Simulation summary

Formula	Symmetry	Case	Theory	Result
Hf2Ge	I4/mcm	at 6 GPa	SevenNet-0 (machine-learned potential)	volume 19 Å³ per atom
rock-salt MgS	Fm-3m	+2% biaxial strain in the (001) plane, other dimensions held	MS2	hole conductivity effective mass (directional harmonic mean) 0.531 m₀; strain-induced change in total energy 7.522 meV/atom; mean biaxial stress (tension positive) 3.534 GPa